First-principles data

Calculations on V_O near the orthorhombic HfO2(100)/amorphous Al2O3 interface (0.1 Å from interface 2 in a-Al2O3, coordinated by 2 Al and 2 Hf) with TASK (remark: one site in one model; a metastable level in HSE06; the same calculation in HSE06 missed its lab check) yield a trap level Et(+1/0) referenced to EV of orthorhombic HfO2 of 3.89 eV. With hybrid DFT (HSE06), we obtain for an O vacancy with 2 La in place of 2 Hf beside it near the interface of orthorhombic HfO2(100) on amorphous SiO2 (0.7 Å beyond interface 1, inside orthorhombic HfO2) (remark: one site in one model; includes a wider rearrangement of the stack; this method missed its lab check) a trap level Et(0/-2) referenced to EV of orthorhombic HfO2 of 5.44 eV.